We ran HSE12s on chromium at the titanium position (15-fold site) in hexagonal Ti5Si3 (on 1 of 20 sublattice sites) (remark: doubtful) and found that its total spin moment ms of the cell is 2.643 Bohr magnetons.
When aluminum at the vanadium position in trirutile Ta2VO6 (on 1 of 4 sublattice sites) is calculated with r²SCAN+D3(BJ)-ATM (remark: not the ground state; doubtful: the moment doesn't fit the electron count, so bands are partly filled on this k-mesh), the total spin moment ms of the cell is 8.636 Bohr magnetons and the highest spin magnetic moment among all atomic sites is 2.192 Bohr magnetons.
We ran r²SCAN+D3(BJ) on N substituting for O (site 8 of 9) in Al2O3 [Pm] (1 in 18) and found that its total spin moment ms of the cell is 1 Bohr magnetons and its highest spin magnetic moment among all atomic sites is 0.637 Bohr magnetons.
We ran DFT-PBEsol on sodium at a substitutional site (site 2 of 3) in open-framework Si (Si24) (on 1 of 36 sublattice sites) and found that its total spin moment ms of the cell is 1 Bohr magnetons and its highest spin magnetic moment among all atomic sites is 0.167 Bohr magnetons.
We ran SCAN+rVV10 on tin at the iron position in FeAsO4 [C2] (on 1 of 4 sublattice sites) (remark: doubtful: the moment doesn't fit the electron count, so bands are partly filled on this k-mesh) and found that its total spin moment ms of the cell is 4.68 Bohr magnetons and its highest spin magnetic moment among all atomic sites is 3.951 Bohr magnetons.
When carbon at the oxygen position in ilmenite CdSnO3 [R-3] (on 1 of 24 sublattice sites) is calculated with OFR2, the total spin moment ms of the cell is 1.999 Bohr magnetons and the highest spin magnetic moment among all atomic sites is 0.757 Bohr magnetons.
When tantalum at the uranium position in Ba2UMnO6 [Fm-3m] (on 1 of 4 sublattice sites) is calculated with DFT-PBEsol, the total spin moment ms of the cell is 19 Bohr magnetons and the highest spin magnetic moment among all atomic sites is 3.811 Bohr magnetons.
We ran DFT-r2SCAN on B substituting for C (site 3 of 3) in AgC4N3 [Ima2] (1 in 32) and found that its total spin moment ms of the cell is 1 Bohr magnetons and its highest spin magnetic moment among all atomic sites is 0.196 Bohr magnetons.